According to r2SCAN+U, Mn2Ga3AlO8 [R-3m] has a largest local moment of 4.03 Bohr magnetons, a volume magnetization μ0M of 0.00 T and an energy of the lowest non-ferromagnetic order relative to the ferromagnetic state of -25 meV per magnetic atom.
According to DFT (r2SCAN), Mn3CoNi2 [P-3m1] has a largest local moment of 3.57 Bohr magnetons, a volume magnetization μ0M of 2.24 T, a magnitude of the spin polarization at the Fermi level of 100 % and an energy of the lowest non-ferromagnetic order relative to the ferromagnetic state of 138 meV per magnetic atom.
According to DFT (r2SCAN), Mn2OsN [P-6m2] has a largest local moment of 2.60 Bohr magnetons, a volume magnetization μ0M of 0.00 T, a magnitude of the spin polarization at the Fermi level of 0.00 % and an energy of the lowest non-ferromagnetic order relative to the ferromagnetic state of -238 meV per magnetic atom.
According to DFT (r2SCAN), Zr3AsSe2 [P-6m2] (remark: the magnetic order is undecided) has a largest local moment of 0.14 Bohr magnetons, a volume magnetization μ0M of 0.07 T, a magnitude of the spin polarization at the Fermi level of 66 % and an energy of the lowest non-ferromagnetic order relative to the ferromagnetic state of 0.0 meV per magnetic atom.